Task: estimate the rev-vdW-DF2 result for monoclinic PtSn2TaS8 (P2/m) (ε_biax = +1% in the (001) plane) (remark: doubtful: the average over energy may be far from the value at the Fermi level itself, and can even change the other way).
Answer: density of states within about 0.4 eV of the Fermi level 0.247 states/eV per atom

Q: What does PBEsol give for rhombohedral Ni2CoPtSi8 (R-3m) (pressure: 6 GPa)?
A: The density of states within about 0.4 eV of the Fermi level is 0.212 states/eV per atom.

Q: What does PBEsol give for orthorhombic Al8Ni2PtIrCo4 (Fmm2) (lattice fixed to that of Ru4IrPtNi2Al8)?
A: The density of states within about 0.4 eV of the Fermi level is 0.524 states/eV per atom, the spin polarisation near the Fermi level is 3.27 % and the largest spin moment on one atom is 0.592 μB.

Task: estimate the PBEsol result for monoclinic Sn3In5AuNi3 (Cm).
Answer: density of states within about 0.4 eV of the Fermi level 0.384 states/eV per atom

Task: estimate the optB88-vdW result for tetragonal Al3Cu8CoTi4 (P4/mmm) (pressure: 16 GPa).
Answer: density of states within about 0.4 eV of the Fermi level 0.754 states/eV per atom, spin polarisation near the Fermi level -10.41 % and largest spin moment on one atom 1.090 μB

Task: estimate the r2SCAN result for trigonal VZnInF6 (P312) (alternating spin-up and spin-down (10-11) planes).
Answer: density of states within about 0.4 eV of the Fermi level 0.345 states/eV per atom, largest spin moment on one atom 1.904 μB and energy relative to the ferromagnetic start 9.79 meV per V atom

Q: What does MS0 give for orthorhombic Cu4Ni8Nb3Ta (Fmm2)?
A: The density of states within about 0.4 eV of the Fermi level is 0.555 states/eV per atom.

Q: What does PBEsol give for Ag8In3 (C2/m) (+1.2% shear strain between [100] and [010])?
A: The density of states within about 0.4 eV of the Fermi level is 0.271 states/eV per atom, the energy relative to the unstrained cell is 0.496 meV/atom and the shear stress is 0.678 GPa.

Q: What does GFN1-xTB (tight binding) give for rhombohedral Si7C5Ge2 (R3m) (pressure: 4 GPa)?
A: The density of states within about 0.4 eV of the Fermi level is 0.282 states/eV per atom.

Task: estimate the revTPSS result for monoclinic Sn6S5 (C2/m).
Answer: density of states within about 0.4 eV of the Fermi level 0.274 states/eV per atom

Task: estimate the LDA result for hexagonal AlB5N5As (P-6m2) (lattice fixed to that of AlB5N5P).
Answer: density of states within about 0.4 eV of the Fermi level 0.048 states/eV per atom

Task: estimate the PBEsol result for monoclinic Sn3Si3C4Ge2 (Cm) (ε_biax = +1.6% in the (001) plane).
Answer: density of states within about 0.4 eV of the Fermi level 0.175 states/eV per atom, energy relative to the unstrained cell 5.012 meV/atom and mean in-plane stress, positive in tension 3.017 GPa

Q: What does HSE06 give for monoclinic Mn5Li7O12 (P2/m) ((100) plane strained biaxially by -3%, remaining dimensions unchanged)?
A: The density of states within about 0.4 eV of the Fermi level is 0.069 states/eV per atom, the spin polarisation near the Fermi level is -100 % and the largest spin moment on one atom is 2.241 μB.

Q: What does PBEsol give for TaNbPd6 (P21/m)?
A: The density of states within about 0.4 eV of the Fermi level is 0.554 states/eV per atom.

Q: What does PBEsol give for monoclinic GaCuO2 (C2) (C2 ordering) (remark: doubtful: the average over energy may be far from the value at the Fermi level itself, and can even change the other way)?
A: The density of states within about 0.4 eV of the Fermi level is 0.347 states/eV per atom.

Q: What does SCAN give for NbSn3S3Se5 (P3m1) (at 1 GPa)?
A: The density of states within about 0.4 eV of the Fermi level is 0.377 states/eV per atom.